Relaxed structures from a DFT study of N on C's site at the Lomer edge dislocation in C (Fd-3m)

They can include metastable forms and reference structures, such as a clean host or a free molecule. Learned potentials proposed many of the starting structures, and made any amorphous part.

The defect in the dipole's cell (C559N, charge -1), relaxed in r2SCAN:
560
Lattice="12.608 -12.6352 -1.2587 12.6073 12.6352 1.2585 0 0 10.0687" pbc="T T T"
C 12.609 -11.275 0
C 13.982 -10.378 -0.001
C 11.468 -10.341 -0.001
C 12.909 -7.665 0
C 15.45 -7.679 0
C 7.974 -7.576 0
C 10.434 -7.637 0
C 11.685 -6.761 0
C 14.192 -6.764 0
C 16.758 -6.767 0.001
C 9.221 -6.746 -0.001
C 5.482 -4.233 -0.001
C 7.961 -4.234 -0.001
C 10.394 -4.134 -0.001
C 12.859 -4.068 -0.001
C 15.412 -4.011 0.006
C 20.677 -3.994 -0.019
C 18.046 -3.93 0.019
C 6.721 -3.435 -0.001
C 4.313 -3.306 -0.001
C 9.13 -3.306 -0.001
C 11.549 -3.19 -0.001
C 14.048 -3.138 0.001
C 22.047 -3.098 -0.004
C 16.646 -3.046 0.012
C 19.429 -2.982 0.03
C 5.922 -0.848 -0.001
C 7.519 -0.848 -0.001
C 0.988 -0.472 -0.001
C 3.498 -0.544 -0.001
C 9.94 -0.544 -0.001
C 12.444 -0.466 -0.001
C 14.957 -0.405 -0.006
C 23.674 -0.429 0
C 17.492 -0.269 0.027
C 21.071 -0.332 0.007
C 12.47 -12.163 1.259
C 14.067 -9.482 1.258
C 11.559 -9.447 1.258
C 12.867 -8.563 1.258
C 15.416 -8.594 1.258
C 10.397 -8.509 1.258
C 6.722 -5.904 1.258
C 9.221 -5.898 1.258
C 11.684 -5.877 1.258
C 14.191 -5.854 1.258
C 16.761 -5.834 1.258
C 19.341 -5.838 1.258
C 5.47 -5.069 1.258
C 7.974 -5.07 1.258
C 10.432 -5.005 1.258
C 12.904 -4.964 1.258
C 15.448 -4.93 1.258
C 18.048 -4.877 1.258
C 6.721 -2.626 1.258
C 4.379 -2.439 1.258
C 9.061 -2.439 1.258
C 11.45 -2.295 1.258
C 13.932 -2.241 1.258
C 22.151 -2.188 1.258
C 16.478 -2.098 1.258
C 19.661 -2.147 1.258
C 5.636 -1.675 1.258
C 7.804 -1.676 1.258
C 3.319 -1.433 1.258
C 10.119 -1.433 1.258
C 12.578 -1.356 1.258
C 15.071 -1.299 1.258
C 20.94 -1.258 1.258
C 23.553 -1.32 1.258
N 17.434 -1.021 1.258
C 5.169 1.192 1.258
C 8.271 1.191 1.258
C 2.536 1.313 1.258
C 10.901 1.314 1.258
C 13.429 1.369 1.258
C 22.738 1.425 1.258
C 15.892 1.455 1.258
C 18.231 1.677 1.258
C 20.405 1.655 1.258
C 6.721 2.079 1.258
C 3.977 2.19 1.258
C 9.464 2.187 1.258
C 12.064 2.258 1.258
C 14.568 2.309 1.258
C 16.97 2.443 1.258
C 21.67 2.424 1.258
C 19.325 2.616 1.258
C 5.431 4.915 1.259
C 8.02 4.909 1.258
C 10.608 4.946 1.258
C 13.142 4.97 1.258
C 15.615 5.004 1.258
C 18.075 5.063 1.258
C 6.728 5.856 1.259
C 9.307 5.851 1.257
C 11.865 5.864 1.258
C 14.366 5.876 1.258
C 16.829 5.892 1.258
C 19.329 5.895 1.258
C 15.658 8.501 1.258
C 10.66 8.597 1.254
C 13.197 8.563 1.257
C 14.502 9.444 1.258
C 12.005 9.484 1.257
C 12.609 -11.274 2.517
C 13.982 -10.378 2.517
C 11.469 -10.339 2.516
C 12.909 -7.665 2.516
C 15.45 -7.679 2.516
C 7.974 -7.576 2.516
C 10.434 -7.637 2.516
C 11.685 -6.761 2.516
C 14.192 -6.764 2.516
C 16.758 -6.767 2.515
C 9.221 -6.747 2.517
C 5.482 -4.233 2.517
C 7.961 -4.234 2.517
C 10.394 -4.135 2.517
C 12.859 -4.068 2.517
C 15.412 -4.012 2.51
C 20.677 -3.995 2.535
C 18.046 -3.93 2.497
C 6.722 -3.435 2.517
C 4.313 -3.306 2.517
C 9.13 -3.306 2.517
C 11.549 -3.19 2.517
C 14.048 -3.138 2.516
C 22.047 -3.098 2.52
C 16.646 -3.046 2.504
C 19.43 -2.982 2.486
C 5.922 -0.848 2.517
C 7.519 -0.848 2.517
C 0.988 -0.472 2.517
C 3.498 -0.544 2.517
C 9.94 -0.544 2.517
C 12.444 -0.466 2.518
C 14.957 -0.405 2.522
C 23.674 -0.429 2.516
C 17.492 -0.269 2.489
C 21.071 -0.332 2.509
C 5.001 0.314 2.517
C 8.439 0.313 2.517
C 2.395 0.427 2.517
C 11.041 0.428 2.517
C 13.566 0.482 2.519
C 22.559 0.534 2.516
C 16.057 0.579 2.535
C 18.5 0.833 2.497
C 20.12 0.816 2.506
C 6.722 3.004 2.517
C 4.044 3.096 2.517
C 9.4 3.091 2.517
C 11.981 3.153 2.517
C 14.482 3.199 2.518
C 16.91 3.306 2.517
C 21.738 3.294 2.515
C 19.326 3.424 2.515
C 5.411 3.98 2.517
C 8.035 3.975 2.517
C 10.639 4.034 2.517
C 13.181 4.075 2.517
C 15.648 4.135 2.517
C 18.086 4.227 2.517
C 20.568 4.223 2.516
C 16.83 6.739 2.517
C 9.31 6.778 2.517
C 11.869 6.771 2.517
C 14.369 6.759 2.517
C 15.62 7.631 2.517
C 8.038 7.725 2.517
C 10.62 7.686 2.517
C 13.151 7.667 2.517
C 14.595 10.338 2.517
C 12.101 10.381 2.517
C 13.46 11.273 2.517
C 17.747 -1.179 3.744
C 12.469 -12.161 3.776
C 14.067 -9.482 3.775
C 11.559 -9.446 3.775
C 12.868 -8.562 3.775
C 15.416 -8.594 3.775
C 10.397 -8.509 3.774
C 6.722 -5.905 3.776
C 9.221 -5.899 3.776
C 11.684 -5.877 3.775
C 14.192 -5.855 3.773
C 16.761 -5.835 3.77
C 19.342 -5.839 3.774
C 5.47 -5.07 3.776
C 7.974 -5.07 3.776
C 10.432 -5.006 3.776
C 12.905 -4.965 3.775
C 15.449 -4.93 3.771
C 18.048 -4.879 3.765
C 6.721 -2.626 3.776
C 4.378 -2.439 3.776
C 9.064 -2.439 3.776
C 11.459 -2.297 3.776
C 13.965 -2.247 3.776
C 16.574 -2.172 3.771
C 22.097 -2.189 3.775
C 19.367 -2.073 3.75
C 5.636 -1.675 3.776
C 7.805 -1.676 3.776
C 3.317 -1.433 3.776
C 10.123 -1.433 3.776
C 12.592 -1.356 3.776
C 15.118 -1.296 3.776
C 23.53 -1.312 3.776
C 20.899 -1.195 3.772
C 5.169 1.192 3.775
C 8.272 1.191 3.776
C 2.536 1.313 3.775
C 10.902 1.313 3.776
C 13.43 1.369 3.777
C 22.739 1.427 3.773
C 15.891 1.453 3.782
C 18.23 1.663 3.768
C 20.407 1.655 3.767
C 6.721 2.079 3.775
C 3.977 2.19 3.775
C 9.465 2.187 3.776
C 12.064 2.258 3.776
C 14.567 2.31 3.781
C 16.973 2.439 3.775
C 21.67 2.425 3.772
C 19.322 2.609 3.768
C 5.431 4.915 3.775
C 8.02 4.909 3.775
C 10.608 4.946 3.776
C 13.142 4.97 3.776
C 15.615 5.003 3.776
C 18.076 5.062 3.775
C 6.727 5.856 3.774
C 9.307 5.851 3.776
C 11.866 5.864 3.776
C 14.367 5.876 3.776
C 16.829 5.892 3.775
C 19.329 5.895 3.775
C 15.658 8.501 3.776
C 10.66 8.597 3.779
C 13.197 8.563 3.776
C 14.502 9.444 3.776
C 12.005 9.484 3.776
C 12.609 -11.273 5.034
C 13.982 -10.377 5.034
C 11.47 -10.338 5.034
C 12.91 -7.665 5.033
C 15.45 -7.679 5.033
C 7.973 -7.578 5.034
C 10.433 -7.638 5.034
C 11.685 -6.761 5.034
C 14.192 -6.765 5.033
C 16.758 -6.768 5.032
C 9.22 -6.748 5.034
C 5.482 -4.233 5.034
C 7.962 -4.234 5.034
C 10.396 -4.135 5.034
C 12.863 -4.069 5.034
C 15.413 -4.024 5.032
C 18.028 -3.957 5.028
C 20.657 -3.974 5.032
C 6.722 -3.435 5.034
C 4.311 -3.305 5.034
C 9.132 -3.306 5.034
C 11.553 -3.19 5.034
C 14.058 -3.143 5.034
C 16.649 -3.078 5.03
C 22.024 -3.091 5.034
C 19.343 -2.989 5.025
C 5.922 -0.847 5.034
C 7.52 -0.848 5.034
C 0.985 -0.472 5.034
C 3.497 -0.544 5.034
C 9.943 -0.545 5.034
C 12.453 -0.469 5.035
C 14.984 -0.417 5.035
C 23.667 -0.426 5.034
C 17.592 -0.309 5.022
C 21.058 -0.319 5.032
C 5.001 0.314 5.034
C 8.44 0.313 5.034
C 2.395 0.428 5.034
C 11.044 0.428 5.034
C 13.575 0.48 5.035
C 22.56 0.542 5.034
C 16.084 0.556 5.034
C 18.52 0.841 5.03
C 20.125 0.836 5.031
C 6.722 3.004 5.034
C 4.044 3.096 5.034
C 9.4 3.091 5.034
C 11.982 3.152 5.035
C 14.483 3.198 5.036
C 16.913 3.303 5.034
C 21.738 3.294 5.032
C 19.325 3.421 5.031
C 5.411 3.98 5.033
C 8.035 3.975 5.034
C 10.639 4.034 5.035
C 13.181 4.075 5.036
C 15.649 4.133 5.034
C 18.087 4.225 5.033
C 20.567 4.221 5.032
C 16.831 6.739 5.034
C 9.312 6.773 5.041
C 11.869 6.77 5.036
C 14.369 6.759 5.035
C 15.62 7.631 5.034
C 8.044 7.716 5.039
C 10.62 7.684 5.037
C 13.151 7.666 5.035
C 14.589 10.338 5.034
C 12.084 10.38 5.035
C 13.453 11.275 5.034
C 12.469 -12.161 6.292
C 14.067 -9.482 6.292
C 11.559 -9.446 6.293
C 12.868 -8.562 6.293
C 15.416 -8.593 6.292
C 10.397 -8.509 6.293
C 6.722 -5.905 6.292
C 9.221 -5.899 6.292
C 11.685 -5.877 6.293
C 14.192 -5.857 6.292
C 16.758 -5.84 6.292
C 19.336 -5.839 6.292
C 5.47 -5.069 6.292
C 7.974 -5.07 6.292
C 10.433 -5.006 6.292
C 12.906 -4.966 6.292
C 15.447 -4.937 6.292
C 18.042 -4.891 6.292
C 6.721 -2.626 6.293
C 4.377 -2.438 6.293
C 9.065 -2.439 6.292
C 11.462 -2.297 6.292
C 13.972 -2.249 6.292
C 16.579 -2.178 6.292
C 22.087 -2.188 6.292
C 19.345 -2.074 6.292
C 5.636 -1.675 6.293
C 7.806 -1.676 6.293
C 3.316 -1.433 6.293
C 10.125 -1.433 6.292
C 12.596 -1.357 6.292
C 15.13 -1.302 6.292
C 23.527 -1.31 6.292
C 17.764 -1.184 6.292
C 20.892 -1.193 6.292
C 5.169 1.193 6.292
C 8.272 1.191 6.293
C 2.536 1.313 6.292
C 10.904 1.312 6.293
C 13.436 1.366 6.292
C 15.91 1.439 6.292
C 22.739 1.43 6.292
C 18.237 1.668 6.292
C 20.411 1.664 6.292
C 6.72 2.079 6.292
C 3.977 2.19 6.292
C 9.465 2.186 6.293
C 12.066 2.257 6.292
C 14.574 2.304 6.292
C 16.978 2.437 6.292
C 21.672 2.429 6.292
C 19.325 2.615 6.292
C 5.43 4.915 6.292
C 8.02 4.908 6.293
C 10.609 4.944 6.295
C 13.142 4.97 6.293
C 15.616 5.003 6.293
C 18.077 5.061 6.292
C 9.309 5.849 6.295
C 6.726 5.856 6.292
C 11.866 5.863 6.293
C 14.367 5.876 6.293
C 16.83 5.891 6.292
C 19.329 5.894 6.292
C 15.656 8.502 6.293
C 10.65 8.599 6.293
C 13.192 8.564 6.293
C 14.498 9.444 6.293
C 11.996 9.486 6.293
C 14.984 -0.417 7.55
C 13.575 0.48 7.55
C 14.483 3.198 7.549
C 13.182 4.074 7.549
C 12.609 -11.274 7.551
C 13.982 -10.377 7.551
C 11.469 -10.339 7.551
C 12.91 -7.665 7.552
C 15.45 -7.679 7.552
C 7.974 -7.576 7.551
C 10.434 -7.637 7.551
C 11.685 -6.761 7.551
C 14.192 -6.765 7.552
C 16.758 -6.768 7.553
C 9.221 -6.747 7.551
C 5.482 -4.233 7.551
C 7.962 -4.234 7.551
C 10.396 -4.135 7.551
C 12.863 -4.069 7.551
C 15.413 -4.024 7.553
C 18.028 -3.957 7.557
C 20.657 -3.974 7.552
C 6.722 -3.435 7.551
C 4.311 -3.305 7.551
C 9.132 -3.306 7.551
C 11.553 -3.19 7.551
C 14.058 -3.143 7.551
C 16.649 -3.078 7.554
C 22.024 -3.091 7.551
C 19.343 -2.989 7.56
C 5.922 -0.847 7.551
C 7.52 -0.848 7.551
C 0.985 -0.472 7.551
C 3.497 -0.544 7.551
C 9.943 -0.545 7.551
C 12.453 -0.469 7.55
C 23.667 -0.426 7.551
C 17.592 -0.309 7.562
C 21.058 -0.319 7.553
C 5.001 0.314 7.551
C 8.44 0.313 7.551
C 2.395 0.428 7.551
C 11.044 0.428 7.551
C 22.56 0.542 7.551
C 16.084 0.556 7.551
C 18.52 0.841 7.555
C 20.125 0.836 7.554
C 6.722 3.004 7.551
C 4.044 3.096 7.551
C 9.4 3.091 7.551
C 11.982 3.151 7.55
C 16.913 3.303 7.551
C 21.738 3.294 7.553
C 19.326 3.421 7.554
C 5.411 3.98 7.551
C 8.035 3.975 7.551
C 10.641 4.032 7.551
C 15.649 4.133 7.55
C 18.087 4.225 7.552
C 20.567 4.221 7.553
C 16.83 6.739 7.551
C 9.307 6.78 7.551
C 11.867 6.771 7.551
C 14.368 6.759 7.551
C 15.619 7.631 7.551
C 8.027 7.733 7.551
C 10.615 7.688 7.551
C 13.149 7.667 7.551
C 14.588 10.338 7.551
C 12.08 10.381 7.551
C 13.451 11.276 7.551
C 12.47 -12.163 8.809
C 14.067 -9.482 8.81
C 11.559 -9.447 8.81
C 12.868 -8.563 8.81
C 15.416 -8.594 8.81
C 10.397 -8.509 8.81
C 6.722 -5.904 8.809
C 9.221 -5.899 8.809
C 11.684 -5.877 8.81
C 14.192 -5.855 8.812
C 16.761 -5.835 8.815
C 19.342 -5.839 8.811
C 5.47 -5.069 8.809
C 7.974 -5.07 8.809
C 10.432 -5.005 8.809
C 12.905 -4.965 8.81
C 15.449 -4.93 8.814
C 18.048 -4.879 8.82
C 6.721 -2.626 8.809
C 4.378 -2.439 8.809
C 9.064 -2.439 8.809
C 11.459 -2.297 8.809
C 13.965 -2.247 8.809
C 16.574 -2.172 8.814
C 22.097 -2.189 8.809
C 19.367 -2.073 8.834
C 5.636 -1.675 8.809
C 7.805 -1.676 8.809
C 3.317 -1.433 8.809
C 10.123 -1.433 8.809
C 12.592 -1.356 8.809
C 15.118 -1.296 8.809
C 23.53 -1.312 8.809
C 17.747 -1.179 8.841
C 20.899 -1.195 8.813
C 5.169 1.192 8.81
C 8.272 1.191 8.809
C 2.536 1.313 8.81
C 10.902 1.313 8.809
C 13.43 1.369 8.808
C 22.739 1.427 8.811
C 15.891 1.453 8.803
C 18.23 1.663 8.817
C 20.407 1.655 8.817
C 6.72 2.079 8.81
C 3.977 2.19 8.81
C 9.465 2.186 8.809
C 12.065 2.257 8.809
C 14.567 2.31 8.804
C 16.973 2.438 8.809
C 21.67 2.425 8.813
C 19.322 2.609 8.816
C 5.43 4.915 8.81
C 8.02 4.908 8.809
C 10.609 4.944 8.807
C 13.143 4.97 8.808
C 15.615 5.003 8.809
C 18.076 5.062 8.81
C 9.309 5.849 8.807
C 6.726 5.856 8.811
C 11.866 5.863 8.808
C 14.367 5.876 8.809
C 16.829 5.892 8.809
C 19.329 5.895 8.81
C 15.656 8.502 8.809
C 10.65 8.599 8.809
C 13.192 8.564 8.809
C 14.498 9.444 8.809
C 11.996 9.486 8.809
C 16.057 0.579 10.05
C 5.001 0.314 10.068
C 8.439 0.313 10.068
C 2.396 0.427 10.068
C 11.041 0.428 10.067
C 13.566 0.482 10.066
C 22.559 0.534 10.069
C 18.501 0.833 10.087
C 20.12 0.816 10.079
C 6.722 3.004 10.068
C 4.044 3.096 10.068
C 9.4 3.091 10.068
C 11.981 3.152 10.068
C 14.482 3.198 10.067
C 16.91 3.306 10.068
C 21.738 3.294 10.069
C 19.326 3.424 10.07
C 5.411 3.98 10.069
C 8.035 3.975 10.068
C 10.639 4.034 10.067
C 13.181 4.075 10.067
C 15.648 4.135 10.067
C 18.086 4.227 10.068
C 20.568 4.223 10.068
C 16.83 6.739 10.068
C 9.312 6.773 10.061
C 11.869 6.77 10.066
C 14.369 6.759 10.067
C 15.62 7.631 10.068
C 8.044 7.716 10.063
C 10.62 7.684 10.065
C 13.151 7.666 10.067
C 14.589 10.338 10.068
C 12.084 10.38 10.067
C 13.453 11.275 10.068
